Calculated properties

Task: estimate the DFT-r2SCAN result for a Zn atom (bonded to 6 O; 3.18 Å from the defect) at interstitial H (charge -1; as H on metal; nearest metals Ga at 1.7 Å, Zn at 1.7 Å, Zn at 2.8 Å, Ga at 3.1 Å and Zn at 3.2 Å) in amorphous InGaZnO4 (remark: such values missed their lab check; a learned potential made the glass; usually not the lowest form at this charge).
Answer: ⁶⁷Zn quadrupolar coupling constant C_Q 15.9 MHz and quadrupolar asymmetry 0.62